Simulation summary

## clean Ta(110) surface, surface Ta atom (bonded to 2 H and 10 Ta, and to Si of the adsorbate; 0.1 Å above the adsorbate-free surface's top heavy atom) beside the adsorbed product of the step SiH3* → SiH2* + H* (earlier: SiH4 dissociates at its bond to H), at a coverage of 0.81/nm²
r2SCAN+rVV10 results
remark: the product may have lower forms
d_min(Ta–H): 2.04 Å
max. Ta-H bond distance: 2.07 Å
min. Ta-Ta bond distance: 2.84 Å
upper end of the Ta–Ta bond-length range: 3.38 Å
length of the Ta-Si bond to the adsorbed species: 3.00 Å